[transition-state theory on rev-vdW-DF2//r2SCAN+rVV10 (no better than guessing on published processes)] clean Cu(111) surface versus an a-SiO2 surface with 4.1 OH groups per nm², initial uptake of (cyclopentadienyl)tris(dimethylamido)hafnium after the inhibitor 1-hexyne (100 Pa; a full layer wherever it stays), precursor supplied at 10 Pa (remark: this method missed its lab check on sticking probabilities; first steps on ideal surfaces, not a film's selectivity; one patch of a glass that a learned potential made; the slab has a lower form; this approach missed its lab check on selectivity; uptake on Cu(111) is rough): orders of magnitude by which uptake on Cu(111) is faster than on SiO2 at 150 °C = -1.6, orders of magnitude by which uptake on Cu(111) is faster than on SiO2 at 250 °C = -46.3, orders of magnitude by which uptake on Cu(111) is faster than on SiO2 at 350 °C = -40.3